GLLB-SC run on Sn2GeSi3N8 (Pm), +1% biaxial strain in the (001) plane finished: theoretical energy gap = 3.60 eV
DFT (PBEsol) run on In₃AlSb₃As (Pmmm, no. 47), +1.6% axial strain along [100] at fixed cross-section finished: theoretical energy gap = 0.00 eV
HSE06@PBE run on InGa₂N₃ (I4̄m2, no. 119), (001) biaxial strain, ε = +1% finished: theoretical energy gap = 1.77 eV
HSE06@PBE run on SrCaHf2O6 (P4/mmm), at 8 GPa finished: theoretical energy gap = 5.68 eV
PBE+D3(BJ) run on Cd₆S₃Se₂Te (P4/mmm, no. 123), under an applied pressure of 8 GPa finished: theoretical energy gap = 0.00 eV
PBEsol0 run on In₄Ga₂P₃Sb₃ (Cm, no. 8), (001) biaxial strain, ε = -1.6% finished: theoretical energy gap = 1.11 eV
DFT (r2SCAN) run on ZrTi2N3 (Immm), +0.5% biaxial strain in the (001) plane finished: theoretical energy gap = 0.00 eV
SCAN run on VTa₂CN₂ (P3m1, no. 156) finished: theoretical energy gap = 0.00 eV
DFT (PBE) run on Zr₄CP₄ (I4/mmm, no. 139), (001) biaxial strain, ε = +0.75% finished: theoretical energy gap = 0.00 eV
HSE06@PBE run on Ga₃AlSb₄ (Cm, no. 8), (001) biaxial strain, ε = +1.2% finished: theoretical energy gap = 0.69 eV
DFT-LDA run on GaBi (R3̄m, no. 166) finished: theoretical energy gap = 0.00 eV
rev-vdW-DF2 run on NbW₂MoTe₈ (P3m1, no. 156), under an applied pressure of 4 GPa finished: theoretical energy gap = 0.00 eV